GGA-PBEsol predicts that monoclinic K4AgAuAs2 (space group No. 12) has a mean interatomic distance between arsenic and its 2 nearest neighbouring atoms of 2.509 Å.